At the a collision-limit estimate on ωB97M-V//PBE0-D3(BJ) level, the gas-phase reaction MoO(OEt)4 → MoO(OEt)3 + OEt (remark: not checked against measurements; unsure, as CCSD(T) disagrees) shows a common logarithm of an upper bound on the high-pressure-limit rate constant in s⁻¹ at 200 °C of -6.8, a common logarithm of an upper bound on the high-pressure-limit rate constant in s⁻¹ at 300 °C of -1.9 and a common logarithm of an upper bound on the high-pressure-limit rate constant in s⁻¹ at 400 °C of 1.6.
According to a collision-limit estimate on ωB97M(2)//PBE0-D3(BJ), the gas-phase reaction Sc(tBu)3 → Sc(tBu)2 + tBu (remark: not checked against measurements) has a common logarithm of an upper bound on the high-pressure-limit rate constant in s⁻¹ at 200 °C of -7.7, a common logarithm of an upper bound on the high-pressure-limit rate constant in s⁻¹ at 300 °C of -2.8 and a common logarithm of an upper bound on the high-pressure-limit rate constant in s⁻¹ at 400 °C of 0.7.